Calculated properties

1. triclinic Y3CoAg (P-1): r2SCAN Drude plasma energy ħΩ_p 1.94 eV, Fermi-surface rms average of vF 2.10 ×10⁵ m/s, λ × ρ0 29.4 ×10⁻¹⁶ Ω m², plasma frequency along the direction where it is lowest 1.58 eV, ωp,max 2.36 eV, best-axis ρλ 20.1 ×10⁻¹⁶ Ω m²